When ZnTe:Br (F-43m, N_Br = 2.8×10²⁰ cm⁻³, 1.56% of Te sites) (periodically repeated neutral impurity, at the pure host's r2SCAN+rVV10 lattice constants, SOC not included) is calculated with LAK on r2SCAN geometries (remark: not checked against measurements), the band velocity at E_F normalised to the undoped value after correction for band folding by the dopant array is 0.98, the unfolded spectral weight at the Fermi level is 96 %, the Br character of the band at the Fermi surface is 1.0 % and the projection of the pristine host band onto the atom the dopant replaces, at the Fermi surface is 0.7 %. When ZnTe:As (F-43m, N_As = 5.6×10²⁰ cm⁻³, 3.12% of Te sites) (periodically repeated neutral impurity, at the pure host's r2SCAN+rVV10 lattice constants, SOC not included) is calculated with TASK on r2SCAN geometries (remark: not checked against measurements), the band velocity at E_F normalised to the undoped value after correction for band folding by the dopant array is 0.98, the unfolded spectral weight at the Fermi level is 93 %, the As character of the band at the Fermi surface is 5.2 % and the projection of the pristine host band onto the atom the dopant replaces, at the Fermi surface is 2.6 %. When cubic ZnS (F-43m) with Ga on 3.12% of the Zn sites (8.0×10²⁰ cm⁻³) (periodic array of neutral dopants, at the undoped r2SCAN lattice, no spin-orbit coupling) is calculated with TASK on r2SCAN geometries (remark: not checked against measurements), the conduction-band velocity normalised to the undoped value, after correction for supercell folding, at the energy to which one electron per dopant would fill the band is 0.97, the retained spectral weight (unfolded conduction band, at the level for 1 electron/dopant) is 88 %, the Ga contribution to the conduction band at the energy reached by filling it with one electron per dopant is 0.8 % and the fraction of the conduction band on the replaced host atom prior to doping, at the filling level for one electron per dopant is 1.4 %. When wurtzite CdSe (P63mc) with I on 2.78% of the Se sites (4.9×10²⁰ cm⁻³) (periodic array of neutral dopants, at the undoped r2SCAN+rVV10 lattice, no spin-orbit coupling) is calculated with HSE06 on r2SCAN geometries (remark: not checked against measurements), the band velocity at E_F normalised to the undoped value after correction for band folding by the dopant array is 1, the unfolded spectral weight at the Fermi level is 99 %, the I character of the band at the Fermi surface is 1.2 % and the projection of the pristine host band onto the atom the dopant replaces, at the Fermi surface is 1.5 %. We ran DFT (r2SCAN) on AlSb:Mg (F-43m, [Mg] = 1.1×10²¹ cm⁻³, 6.25% of the Al sublattice) (periodically repeated neutral impurity, at the pure host's r2SCAN+rVV10 lattice constants, SOC not included) (remark: not checked against measurements) and found that its band velocity at E_F normalised to the undoped value after correction for band folding by the dopant array is 0.94, its unfolded spectral weight at the Fermi level is 82 %, its Mg character of the band at the Fermi surface is 1.0 % and its projection of the pristine host band onto the atom the dopant replaces, at the Fermi surface is 0.9 %. When SnO₂ (P42/mnm) doped on the Sn site at an atomic ratio Se/(Se+Sn) of 4.17% (1.1×10²¹ cm⁻³) (neutral dopants in a periodic supercell, undoped r2SCAN lattice parameters, without SOC) is calculated with HSE06 on r2SCAN geometries (remark: not checked against measurements), the conduction-band velocity normalised to the undoped value, after correction for supercell folding, at the energy to which one electron per dopant would fill the band is 0.91, the retained spectral weight (unfolded conduction band, at the level for 1 electron/dopant) is 87 %, the Se contribution to the conduction band at the energy reached by filling it with one electron per dopant is 2.5 % and the fraction of the conduction band on the replaced host atom prior to doping, at the filling level for one electron per dopant is 2.3 %. When Sn-doped InAlP₂ (P-4m2, 3.12% of In sites substituted, 3.4×10²⁰ cm⁻³) (atomically ordered alloy, neutral dopants on a regular lattice, r2SCAN cell of the dopant-free crystal, SOC off) is calculated with DFT (r2SCAN) (remark: not checked against measurements; its carriers are neither clearly free nor bound), the conduction-band velocity normalised to the undoped value, after correction for supercell folding, at the energy to which one electron per dopant would fill the band is 0.95, the retained spectral weight (unfolded conduction band, at the level for 1 electron/dopant) is 67 %, the Sn contribution to the conduction band at the energy reached by filling it with one electron per dopant is 12 % and the fraction of the conduction band on the replaced host atom prior to doping, at the filling level for one electron per dopant is 1.4 %. We ran LAK on r2SCAN geometries on SnO2 (P42/mnm) with Se on 3.12% of the O sites (1.7×10²¹ cm⁻³) (periodic array of neutral dopants, at the undoped r2SCAN lattice, site symmetry m, no spin-orbit coupling) (remark: not checked against measurements; another form is close in energy, and other methods may prefer it) and found that its conduction-band velocity normalised to the undoped value, after correction for supercell folding, at the energy to which one electron per dopant would fill the band is 0.97, its retained spectral weight (unfolded conduction band, at the level for 1 electron/dopant) is 93 %, its Se contribution to the conduction band at the energy reached by filling it with one electron per dopant is 2.4 % and its fraction of the conduction band on the replaced host atom prior to doping, at the filling level for one electron per dopant is 1.4 %. When Zn₂SnO₄ (P₄₁₂₂) with Zr replacing 25% of the Sn atoms, i.e. 3.1×10²¹ Zr atoms per cm³ (neutral dopants in a periodic supercell, undoped r2SCAN lattice parameters, without SOC) is calculated with DFT (r2SCAN) (remark: not checked against measurements), the conduction-band velocity normalised to the undoped value, after correction for supercell folding, at the energy to which one electron per dopant would fill the band is 1.03, the retained spectral weight (unfolded conduction band, at the level for 1 electron/dopant) is 87 %, the Zr contribution to the conduction band at the energy reached by filling it with one electron per dopant is 2.5 % and the fraction of the conduction band on the replaced host atom prior to doping, at the filling level for one electron per dopant is 5.5 %. When GaSb:Si (F-43m, N_Si = 2.7×10²⁰ cm⁻³, 1.56% of Sb sites) (periodically repeated neutral impurity, at the pure host's r2SCAN+rVV10 lattice constants, SOC not included) is calculated with LAK on r2SCAN geometries (remark: not checked against measurements), the band velocity at E_F normalised to the undoped value after correction for band folding by the dopant array is 0.99, the unfolded spectral weight at the Fermi level is 99 %, the Si character of the band at the Fermi surface is 0.8 % and the projection of the pristine host band onto the atom the dopant replaces, at the Fermi surface is 1.2 %. When MgZnO₂:Ge (space group Pmc2₁) with Ge substituting 6.25% of Mg, [Ge_Mg] = 1.3×10²¹ cm⁻³ (atomically ordered alloy, neutral dopants on a regular lattice, r2SCAN cell of the dopant-free crystal, SOC off) is calculated with HSE06 on r2SCAN geometries (remark: not checked against measurements), the conduction-band velocity normalised to the undoped value, after correction for supercell folding, at the energy to which one electron per dopant would fill the band is 0.87, the retained spectral weight (unfolded conduction band, at the level for 1 electron/dopant) is 80 %, the Ge contribution to the conduction band at the energy reached by filling it with one electron per dopant is 4.3 % and the fraction of the conduction band on the replaced host atom prior to doping, at the filling level for one electron per dopant is 0.6 %. When germanium (space group Fd-3m) substitutionally doped with magnesium to 6.8×10²⁰ atoms/cm³ (1.56 atomic percent) (periodically doped with neutral impurities, r2SCAN cell parameters from before doping, excluding SOC, CB edge read at the L point) is calculated with DFT (r2SCAN) (remark: not checked against measurements; the band is ill-defined at some k-points; the mass is rough, as the band is strongly mixed), the band velocity at E_F normalised to the undoped value after correction for band folding by the dopant array is 0.88. We ran TASK on r2SCAN geometries on GaAs:Hf (F-43m, N_Hf = 3.4×10²⁰ cm⁻³, 1.56% of Ga sites) (neutral dopants in a periodic supercell, undoped r2SCAN lattice parameters, without SOC) (remark: not checked against measurements) and found that its conduction-band velocity normalised to the undoped value, after correction for supercell folding, at the energy to which one electron per dopant would fill the band is 0.95, its retained spectral weight (unfolded conduction band, at the level for 1 electron/dopant) is 94 %, its Hf contribution to the conduction band at the energy reached by filling it with one electron per dopant is 3.0 % and its fraction of the conduction band on the replaced host atom prior to doping, at the filling level for one electron per dopant is 1.0 %. We ran LAK on r2SCAN+rVV10 geometries on γ-InSe:Ge (R3m) with 3.12% of In replaced by Ge (5.3 × 10^20 cm^-3) (bulk layered crystal, periodic neutral dopants, site beside 3 Se and 1 In (upper half of its layer, along z), undoped r2SCAN+rVV10 lattice, site symmetry 3m, no SOC) (remark: not checked against measurements; another form is close in energy, and other methods may prefer it) and found that its conduction-band velocity normalised to the undoped value, after correction for supercell folding, at the energy to which one electron per dopant would fill the band is 0.93, its retained spectral weight (unfolded conduction band, at the level for 1 electron/dopant) is 94 %, its Ge contribution to the conduction band at the energy reached by filling it with one electron per dopant is 2.5 % and its fraction of the conduction band on the replaced host atom prior to doping, at the filling level for one electron per dopant is 1.3 %. We ran HSE06 on r2SCAN+rVV10 geometries on arsenic-doped 2H-MoS₂ (P63/mmc) at a doping level of 5.8×10²⁰ atoms/cm³ (1.56% S-site substitution) (layered bulk crystal, periodic neutral dopants, pristine r2SCAN+rVV10 cell, no SOC) (remark: not checked against measurements) and found that its band velocity at E_F normalised to the undoped value after correction for band folding by the dopant array is 0.99, its unfolded spectral weight at the Fermi level is 87 %, its As character of the band at the Fermi surface is 3.3 % and its projection of the pristine host band onto the atom the dopant replaces, at the Fermi surface is 0.5 %. When Mg-doped GaAlAs₂ (P-4m2, 3.12% of Ga sites substituted, 3.4×10²⁰ cm⁻³) (atomically ordered alloy, neutral dopants on a regular lattice, r2SCAN cell of the dopant-free crystal, SOC off) is calculated with TASK on r2SCAN geometries (remark: not checked against measurements), the band velocity at E_F normalised to the undoped value after correction for band folding by the dopant array is 0.94, the unfolded spectral weight at the Fermi level is 93 %, the Mg character of the band at the Fermi surface is 0.4 % and the projection of the pristine host band onto the atom the dopant replaces, at the Fermi surface is 0.4 %. We ran TASK on r2SCAN geometries on ZnTe (F-43m) with Al on 1.56% of the Zn sites (2.8×10²⁰ cm⁻³) (periodic array of neutral dopants, at the undoped r2SCAN+rVV10 lattice, no spin-orbit coupling) (remark: not checked against measurements) and found that its band velocity at E_F normalised to the undoped value after correction for band folding by the dopant array is 0.98, its unfolded spectral weight at the Fermi level is 97 %, its Al character of the band at the Fermi surface is 2.1 % and its projection of the pristine host band onto the atom the dopant replaces, at the Fermi surface is 0.8 %. We ran LAK on r2SCAN geometries on In2O3 (Ia-3) with S on 1.04% of the O sites (4.8×10²⁰ cm⁻³) (periodic array of neutral dopants, at the undoped r2SCAN lattice, no spin-orbit coupling) (remark: not checked against measurements) and found that its conduction-band velocity normalised to the undoped value, after correction for supercell folding, at the energy to which one electron per dopant would fill the band is 1, its retained spectral weight (unfolded conduction band, at the level for 1 electron/dopant) is 99 %, its S contribution to the conduction band at the energy reached by filling it with one electron per dopant is 0.6 % and its fraction of the conduction band on the replaced host atom prior to doping, at the filling level for one electron per dopant is 0.4 %. We ran HSE06 on r2SCAN geometries on InSb:Y (F-43m, N_Y = 4.5×10²⁰ cm⁻³, 3.12% of In sites) (periodically repeated neutral impurity, at the pure host's r2SCAN+rVV10 lattice constants, SOC not included) (remark: not checked against measurements) and found that its conduction-band velocity normalised to the undoped value, after correction for supercell folding, at the energy to which one electron per dopant would fill the band is 0.97, its retained spectral weight (unfolded conduction band, at the level for 1 electron/dopant) is 93 %, its Y contribution to the conduction band at the energy reached by filling it with one electron per dopant is 1.3 % and its fraction of the conduction band on the replaced host atom prior to doping, at the filling level for one electron per dopant is 1.7 %. When ZnTe:Na (F-43m, [Na] = 1.1×10²¹ cm⁻³, 6.25% of the Zn sublattice) (periodically repeated neutral impurity, at the pure host's r2SCAN+rVV10 lattice constants, SOC not included) is calculated with LAK on r2SCAN geometries (remark: not checked against measurements), the band velocity at E_F normalised to the undoped value after correction for band folding by the dopant array is 0.86, the unfolded spectral weight at the Fermi level is 80 %, the Na character of the band at the Fermi surface is 0.3 % and the projection of the pristine host band onto the atom the dopant replaces, at the Fermi surface is 1.2 %. When nitrogen-doped 2H-WS₂ (P63/mmc) at a doping level of 3.7×10²⁰ atoms/cm³ (1% S-site substitution) (layered bulk crystal, periodic neutral dopants, pristine r2SCAN+rVV10 cell, no SOC) is calculated with TASK on r2SCAN+rVV10 geometries (remark: not checked against measurements; the mass is rough, as the band is strongly mixed), the band velocity at E_F normalised to the undoped value after correction for band folding by the dopant array is 0.84. When α-Ga₂O₃ (R-3c) with In/(In+Ga) = 3.12% (1.3×10²¹ cm⁻³) (neutral dopants in a periodic supercell, undoped r2SCAN lattice parameters, without SOC) is calculated with HSE06 on r2SCAN geometries (remark: not checked against measurements), the conduction-band velocity normalised to the undoped value, after correction for supercell folding, at the energy to which one electron per dopant would fill the band is 1, the retained spectral weight (unfolded conduction band, at the level for 1 electron/dopant) is 99 %, the In contribution to the conduction band at the energy reached by filling it with one electron per dopant is 2.7 % and the fraction of the conduction band on the replaced host atom prior to doping, at the filling level for one electron per dopant is 1.6 %. When Ta-doped InGaZnO₄ (R3m, 11.1% of Ga sites substituted, 1.4×10²¹ cm⁻³) (crystalline, separate Ga and Zn layers, periodic dopants (q = 0, site sym. m), undoped r2SCAN cell, w/o SOC) is calculated with LAK on r2SCAN geometries (remark: not checked against measurements; another form is close in energy, and other methods may prefer it), the band velocity at E_F normalised to the undoped value after correction for band folding by the dopant array is 0.98, the unfolded spectral weight at the Fermi level is 94 %, the Ta character of the band at the Fermi surface is 2.8 % and the projection of the pristine host band onto the atom the dopant replaces, at the Fermi surface is 2.0 %. When Be-doped cubic BN (F-43m) with 3.12% of the B sites substituted (2.7×10²¹ cm⁻³) (neutral dopants in a periodic supercell, undoped r2SCAN lattice parameters, without SOC) is calculated with TASK on r2SCAN geometries (remark: not checked against measurements), the band velocity at E_F normalised to the undoped value after correction for band folding by the dopant array is 0.95, the unfolded spectral weight at the Fermi level is 90 %, the Be character of the band at the Fermi surface is 2.3 % and the projection of the pristine host band onto the atom the dopant replaces, at the Fermi surface is 0.5 %.